DFT results

Y3Sc7 (C2/m), (100) surface, 8.3-Å-thick slab | HSE06 | calculated Eg 0.0 eV